the gas-phase dissociative electron attachment e⁻ + TiI3 → TiI2 + I⁻ | PBE0-D3(BJ)//ωB97X-D3(BJ) (remark: not checked against measurements) | thermochemical threshold energy at 0 K -0.06 eV